At the r2SCAN meta-GGA level, monoclinic (P21/c) Hf0.5Zr0.5O2 with Ti on 12.5% of the cation sites (clamped to the polar phase's (111) plane at +2% biaxial strain, in its own lowest orientation, one quasi-random Hf14Zr14Ti4O64 cell) (remark: not checked against measurements) shows a mean static permittivity (at fixed strain) of 23.5, a static permittivity normal to the film (at fixed strain, with its long axis at about 55° to the film's normal, its twofold axis at about 55° to the film's normal and the normal within its obtuse angle) of 25.0, a mean optical permittivity of 5.09, a lowest principal static permittivity (at fixed strain) of 17.8, a middle principal static permittivity (at fixed strain) of 25.8 and a highest principal static permittivity (at fixed strain) of 26.9. According to HISS, Au on Ga's site in β-Ga2O3 (C2/m) (on the Ga site with 6 O neighbours at a mean 2.00 Å, net spin 1 μB at charge +1 and 0 μB at charge 0) (remark: such values missed their lab check) has a vertical emission energy if radiative (electron capture at charge +1) of 1.61 eV and a vertical photoionization energy (electron release from charge 0) of 4.18 eV. According to HISS, a substitutional Au impurity at the Mg site in MgO (μ_tot(q = 0) = 1 μB, μ_tot(q = -1) = 0 μB) (remark: from an extrapolated curve; such barriers missed their lab check, and real ones can be far lower) has a classical capture barrier from the configuration-coordinate curves (hole capture at charge -1) of 1.31 eV. According to HSE06 on r2SCAN geometries, an In atom (bonded to 5 O at 2.10 to 2.26 Å) in non-crystalline In–Ga–Zn oxide with [In]:[Ga]:[Zn] = 4:1:1 (melt-quench model no. 5, without defects) (remark: such values missed their lab check, which had only other elements; a learned potential made the glass) has a quadrupole coupling C_Q of ¹¹⁵In of 271 MHz. According to LAK ΔSCF on r2SCAN geometries, the metal atom (of those within 4 Å) whose 1s level changes most at interstitial H (charge +1) in amorphous GaZnO_x (Ga/Zn = 1/5) (remark: not checked against measurements; a learned potential made the glass; some sites include a lasting rearrangement of the glass) has a scatter (1σ) of the core-level Ga 2p binding-energy shift (over 6 sites where that is Ga) of 0.35 eV and a scatter (1σ) of the core-level Zn 2p binding-energy shift (over 22 sites where that is Zn) of 0.38 eV. According to r2SCAN+rVV10//rev-vdW-DF2, the AlI₂* → AlI* + I* step on the (101) face of Al/Cu-terminated θ-CuAl₂ (remark: this method puts whole depositions too far uphill) has a reaction energy (each species adsorbed separately) of -0.34 eV. At the rev-vdW-DF2 level, the transition state for diffusion of Si into the Pd(111) surface (1.7 Si atoms/nm², between its most stable site on the surface and that 2.15 to 4.3 Å deep) (remark: the saddle leads to a state with a displaced host atom) shows a largest displacement of a host atom of 1.69 Å and a strain energy of the host lattice of 3.38 eV. According to RPBE//rev-vdW-DF2, HCOOH* → HCO* + OH* on C₆H₆-precovered Mo(110) (1.7 C₆H₆/nm²) (supercell area of 1.75 nm²) (remark: the clean surface's cell may differ in width) has an energy of the transition state less that on the clean surface, both relative to the gas of 0.10 eV. At the ωB97X-D3(BJ) level, the gas-phase abstraction Co(Me-amd)2 + CH3 → Co(CH3NC(CH2)NCH3)(Me-amd) + CH4 (Me-amd: N,N'-dimethylacetamidinate) shows a C-H distance (new bond in the second product) of 1.10 Å, a C-H Mayer bond order (new bond in the second product) of 1.00 and a Hirshfeld charge on the C in the second product of -0.17 e. At the HSE06 on r2SCAN+rVV10 geometries level, Hf₀.₇₅Zr₀.₂₅O₂ (Pbcn, SG 60) with lanthanum at 6.25% of cation sites, charge neutrality being kept by oxygen vacancies at 1.56% of oxygen sites (unstressed, disorder represented by a single Hf₂₃Zr₇La₂O₆₃ quasirandom cell) (remark: not checked against measurements) shows a highest filled level relative to the polar Pca21 phase's (aligned at the anions) of -0.19 eV and a lowest empty level relative to the polar Pca21 phase's (aligned at the anions) of -0.35 eV. According to harmonic transition-state theory on rev-vdW-DF2, the reaction Ru(C6H6)(chd)* → Ru(C6H6)* + chd* on Ru(10-15) precovered with 5.9 NH per nm² (1.69 nm² cell, chd: 1,3-cyclohexadiene) (remark: this method missed its lab check on clean surfaces' barriers; the barrier may be far too high, as the path may not begin at the reactant's lowest pose; the layer rearranges into a higher form than its reference, and a lower one may exist; the search may have missed a lower arrangement of the layer; DFT didn't follow the whole path; may be too fast, as any rise to the separated fragments isn't counted) has a log10 of the reaction probability per collision from the gas (300 °C, if the layer doesn't block it) of 0.0. According to r2SCAN meta-GGA, a Ga atom (neighbours O at 1.90, 1.91, 1.94, 1.94 and 1.94 Å; nearest metal Ga at 2.88 Å; 2.41 Å from the defect) at interstitial H (charge +1; as a hydroxyl; nearest metals Zn at 2.3 Å, Ga at 2.4 Å, Ga at 2.9 Å, Zn at 3.0 Å and Ga at 3.1 Å) in amorphous GaZnO_x (Ga/Zn = 2/1) (remark: not checked against measurements; a learned potential made the glass; includes a lasting rearrangement of the glass; without the cell's charged background, about 0.2 eV higher per unit of positive charge; with the core hole its sign may differ) has an initial-state Ga 1s binding-energy shift (relative to its element's mean in the defect-free film) of 0.09 eV and an initial-state Ga 1s binding-energy shift (relative to the same atom without the defect) of 0.28 eV. According to DFT-LDA, a parallel-aligned GeI₂ homobilayer with AbC/AbC registry (anion positions in capital letters, lowest atomic plane first) (remark: not checked against measurements) has an interlayer spacing between the facing atomic planes of 3.199 Å, an interlayer shear mode of rigid layers of 14.5 cm-1 and an interlayer breathing mode of rigid layers of 26.8 cm-1. According to RPBE, boron impurity at the CSL Σ5 (210)[001] symmetric tilt boundary in fcc gold (1 solute atom per 0.76 nm²) (remark: only its sign in r2SCAN was checked against measurements) has a Rice-Wang change in the work of separation per solute atom (negative if embrittling) (solute at its most stable site on either fracture surface) of -0.12 eV. At the PBEsol on HSE06 geometries level, a vacancy of P next to interstitial H in zinc-blende InP (F-43m) (charge +1, spin 1/2, about Cs symmetry, nucleus: In with 4 P at 2.55 to 2.56 Å, 4.23 Å from the atom with the most spin, mean of 2 alike) (remark: this charge is never the stable one) shows a net spin on the atom (in its Voronoi cell) of 0.019 electrons. At the HSE06 on r2SCAN geometries level, a Ga atom (bonded to 4 O; 2.55 Å from the defect) at interstitial H (charge -1; as H on metal; nearest metals Zn at 1.6 Å, In at 1.9 Å, Ga at 2.5 Å, Ga at 3.0 Å and Ga at 3.4 Å) in non-crystalline In–Ga–Zn oxide with [In]:[Ga]:[Zn] = 1:1:2 (remark: such values missed their lab check; a learned potential made the glass; usually not the lowest form at this charge; includes a lasting rearrangement of the glass) shows a quadrupole coupling C_Q of ⁷¹Ga of -13.7 MHz.